Simulation summary

Calculations on gallium(III) phosphate (Pbca, orthorhombic) with derived from a search for surface states (r2SCAN) yield a surface-to-bulk band gap ratio (semilocal DFT) of 95 %.